cubic VInF3 (vanadium indium fluoride) [Pm-3m] by TASK → net magnetic moment μ 0.00 μB/atom
Y4PAsSb2 [P2/m], on the lattice of Sc4PAsSb2 by vdW-DF-C09 → N(E) within ~0.2 eV of EF 0.169 states/eV per atom
Cu2CoS3 [Pmmn] by LDA → N(E) within ~0.4 eV of EF 0.718 states/eV per atom
tetragonal YAu4Ag2 intermetallic [I4/mmm] by PET-OMAD-S (machine-learned potential) → ΔHf -0.37 eV per atom
orthorhombic MnOs6Al5 intermetallic [Cmmm] by SCAN+rVV10 (remark: doubtful: it includes the strain energy of another functional's geometry) → ΔHf -0.53 eV per atom
monoclinic BaLaFeSnO6 [Pc], ISPIN = 1 by PBEsol → volume per atom 12.4 Å^3/atom
rhombohedral HfZr2Co9 intermetallic [R-3m] by MACE-MPA-0 (machine-learned potential) → C44 53.82 GPa, Poisson's ratio from the Hill-averaged bulk and shear moduli 0.352, longitudinal sound velocity vl (polycrystalline) 5.264 km/s, transverse sound velocity vt of the polycrystalline aggregate 2.515 km/s, θD from elastic constants 355.1 K
CTe2 [P42/mnm] by DD-RSH-CAM → theoretical energy gap 1.53 eV
trigonal Ti3S2Te4 [P3m1] by rev-vdW-DF2 → volume per atom 24.2 Å^3/atom
hexagonal CuZnAs (copper zinc arsenide) [P6_3mc], (11-20) biaxial strain, ε = -3% by PBEsol → volume per atom 16.9 Å^3/atom
hexagonal CaPdO3 (calcium palladium oxide) [P6_3mc] by PBEsol+DMFT → maximum PM-phase persistent d-shell moment 0.010 Bohr magnetons, maximum instantaneous local moment of a d shell 1.104 Bohr magnetons
rhombohedral YAuSTe [R-3m] by SG4 (remark: doubtful: it includes the strain energy of another functional's geometry) → ΔHf -1.08 eV per atom